A Ga atom (bonded to 4 O; 3.79 Å from the defect) at interstitial H (charge +1; as a hydroxyl; nearest metals Ga at 2.4 Å, Ga at 2.4 Å, In at 2.9 Å, In at 3.1 Å and Ga at 3.1 Å) in amorphous 2:2:1 indium-gallium-zinc oxide was studied in LAK on r2SCAN geometries (remark: such values missed their lab check; a learned potential made the glass), where its C_Q(⁷¹Ga) equals 11.8 MHz.

Within LAK on r2SCAN geometries, a Ga atom (bonded to 4 O; 3.63 Å from the defect) at interstitial H (charge -1; as a hydroxyl; nearest metals Ga at 2.4 Å, Zn at 2.6 Å, In at 3.0 Å, Ga at 3.1 Å and Zn at 3.3 Å) in amorphous In-Ga-Zn oxide (In:Ga:Zn = 1:3:2) (remark: such values missed their lab check; a learned potential made the glass; metals trap two of the electrons, and in HSE06 such forms are almost never as stable as charge +1; includes a lasting rearrangement of the glass) is found to have a C_Q(⁷¹Ga) of -19.0 MHz.

Within r2SCAN, a Ga atom (bonded to 4 O at 1.83 to 1.92 Å) in amorphous 1:3:6 indium-gallium-zinc oxide (quenched structure 4, no defects) (remark: such values missed their lab check; a learned potential made the glass) is found to have a C_Q(⁷¹Ga) of -11.0 MHz and an EFG asymmetry parameter η of 0.55.

Within LAK on r2SCAN geometries, a Ga atom (bonded to 4 O at 1.83 to 1.92 Å) in a-InGaZnO4 (cooling rate 3 K/ps) (quenched structure 7, no defects) (remark: such values missed their lab check; a learned potential made the glass) is found to have a C_Q(⁷¹Ga) of 21.3 MHz.

Within HSE06 on r2SCAN geometries, a Ga atom (bonded to 4 O; 2.76 Å from the defect) at an O vacancy holding two H (charge 0; as two H on metals; the missing O was bonded to 1 In, 1 Ga and 1 Zn; nearest metals Zn at 1.5 Å, Ga at 2.0 Å, In at 2.2 Å, Ga at 2.8 Å and Zn at 3.7 Å) in amorphous 2:1:1 indium-gallium-zinc oxide (remark: such values missed their lab check; a learned potential made the glass) is found to have a C_Q(⁷¹Ga) of 23.2 MHz.

Within HSE06 on r2SCAN geometries, a Ga atom (bonded to 4 O; to 5 O without the defect; 3.10 Å from the defect) at interstitial H (charge -1; as a hydroxyl; nearest metals Ga at 2.0 Å, Ga at 2.5 Å, Ga at 2.5 Å, Ga at 3.1 Å and Ga at 3.7 Å) in amorphous form of Ga2O3 (remark: such values missed their lab check; a learned potential made the glass; metals trap two of the electrons, and in HSE06 such forms are almost never as stable as charge +1) is found to have a C_Q(⁷¹Ga) of 21.8 MHz.

Within LAK on r2SCAN geometries, a Ga atom (bonded to 4 O at 1.82 to 1.88 Å) (the higher in coupling of 2 such) in gallium zinc oxide (amorphous, 5 Ga per 1 Zn) (quenched structure 1, no defects) (remark: such values missed their lab check; a learned potential made the glass) is found to have a C_Q(⁷¹Ga) of 16.5 MHz.

Within LAK on r2SCAN geometries, a Ga atom (bonded to 4 O at 1.82 to 1.87 Å) (the lower in coupling of 2 such) in indium gallium oxide (amorphous, 1 In per 5 Ga) (quenched structure 2, no defects) (remark: such values missed their lab check; a learned potential made the glass) is found to have a C_Q(⁷¹Ga) of 12.6 MHz.